{"compound": "MgIr₆Ga₆", "space_group": "P6/mmm, #191", "system": "at 4 GPa", "method": "DFT (PBEsol)", "dilatation ΔV/V [%]": -1.940}
{"compound": "EuCo2Al9", "space_group": "P6/mmm", "system": "at 5 GPa", "method": "DFT (PBE)", "dilatation ΔV/V [%]": -5.104}
{"compound": "W₃Mo₅N₈", "space_group": "P-3m1, #164", "system": "at 6 GPa", "method": "r2SCAN meta-GGA", "dilatation ΔV/V [%]": -1.527}
{"compound": "TaZrN₂", "space_group": "P3m1, #156", "system": "at 1.5 GPa", "method": "DFT (PBE)", "dilatation ΔV/V [%]": -0.782}
{"compound": "RuCoSi₄", "space_group": "R-3m, #166", "system": "at 3 GPa", "method": "r2SCAN meta-GGA", "dilatation ΔV/V [%]": -1.524}
{"compound": "RuCo₃Si₈", "space_group": "R-3m, #166", "system": "at 7.5 GPa", "method": "DFT (PBE)", "dilatation ΔV/V [%]": -3.819}
{"compound": "KBiNb2O6", "space_group": "P4/mmm", "system": "at 5 GPa", "method": "DFT (PBE)", "dilatation ΔV/V [%]": -2.625}
{"compound": "rhombohedral KNbO₃", "space_group": "R3m, #160", "system": "at 2 GPa", "method": "DFT (PBEsol)", "dilatation ΔV/V [%]": -1.396}
{"compound": "SrHfP₂", "space_group": "R-3m, #166", "system": "at 1.5 GPa", "method": "DFT (PBEsol)", "dilatation ΔV/V [%]": -1.723}
{"compound": "InGaSeS", "space_group": "P3m1, #156", "system": "at 1 GPa", "method": "PBE+D3(BJ)", "dilatation ΔV/V [%]": -2.999}
{"compound": "Lu2Pt8GaSb", "space_group": "R3m", "system": "at 5 GPa", "method": "DFT (PBEsol)", "dilatation ΔV/V [%]": -2.786}
{"compound": "Sc₂Ge₂Te₅", "space_group": "P-3m1, #164", "system": "at 2 GPa", "method": "rev-vdW-DF2", "dilatation ΔV/V [%]": -4.633}